DFT results

According to r2SCAN+SOC, TaTiC2 (Pmmn, no. 59) has a ΔHf of -0.95 eV/atom. At the PBEsol level, CaMgScAg3 (I4/mmm, no. 139) shows a ΔHf of -0.26 eV/atom.